First-principles data

formula & symmetry & theory & remark & result & expt. \\
\hline
ordered Hf₀.₅Zr₀.₅O₂ & I4₁/a & GGA-PBE & - & mean electronic dielectric constant ε_∞ 5.256; polarization-averaged long-wavelength refractive index 2.292; birefringence Δn (n_e − n_o) -0.138 & - \\
ordered Mg₀.₅Zn₀.₅F₂ & I4₁md & GGA-PBEsol & - & mean electronic dielectric constant ε_∞ 2.306; polarization-averaged long-wavelength refractive index 1.518; birefringence Δn (n_e − n_o) 0.022 & Mg0.5Zn0.5F2 (phase not stated): refractive index 1.41 (single crystal, at 589 nm, along c) \\
InAl₄GaN₆ & Cm & GGA-PBEsol & - & mean electronic dielectric constant ε_∞ 5.248 & - \\
ordered Zr₀.₅Ti₀.₅SiN₂O & P1 & GGA-PBEsol & - & mean electronic dielectric constant ε_∞ 4.811; polarization-averaged long-wavelength refractive index 2.193 & - \\
TiGe₃O₈ & P3m1 & GGA-PBEsol & - & mean electronic dielectric constant ε_∞ 2.520 & - \\
Hf2ZrTiO8 & I-4 & GGA-PBEsol & - & mean electronic dielectric constant ε_∞ 5.574; polarization-averaged long-wavelength refractive index 2.361; birefringence Δn (n_e − n_o) -0.140 & - \\
ordered Ti₀.₅Zr₀.₅O₂ & P2₁/c & GGA-PBEsol & - & mean electronic dielectric constant ε_∞ 6.450; polarization-averaged long-wavelength refractive index 2.540 & Ti0.5Zr0.5O2 (Pbcn): refractive index 2.2 (film, at 500 nm) \\
ordered MgSn₀.₅Si₀.₅N₂ & Pc & GGA-PBEsol & - & mean electronic dielectric constant ε_∞ 5.153 & - \\
ordered Mg₀.₅Zn₀.₅S₀.₅Se₀.₅ & P3m1 & GGA-PBEsol & - & mean electronic dielectric constant ε_∞ 5.530; polarization-averaged long-wavelength refractive index 2.352 & - \\
YSc₂AlN₄ & C2/m & GGA-PBE & doubtful & mean electronic dielectric constant ε_∞ 9.683; polarization-averaged long-wavelength refractive index 3.112 & - \\
ordered In₀.₂₅Ga₀.₂₅Al₀.₅N & Pm & GGA-PBE & - & mean electronic dielectric constant ε_∞ 5.702 & - \\
vacancy-ordered double perovskite Rb2PdCl6 & Fm-3m & GGA-PBEsol & doubtful & mean electronic dielectric constant ε_∞ 3.780; polarization-averaged long-wavelength refractive index 1.944 & - \\